First-principles data

## Hf₂N (dihafnium nitride) (P4₂/mnm, #136), (001) plane strained biaxially by +0.75%
PBEsol results
lattice strain perpendicular to the (001) planes: -0.384 %

## Sr₂ZnN₂ (I4/mmm, #139)
HSE06 results
calculated min. direct gap: 1.711 eV

## Ba₂YFe₄O₈ (Cmmm, #65)
PBE+U results
formation energy from the elements: -2.3 eV atom⁻¹

## ordered ZnS₀.₈Te₀.₂ (I4̄m2, #119), (001) plane strained biaxially by -4.5%
SevenNet-l3i5 (machine-learned potential) results
average volume per atom: 21 Å3/atom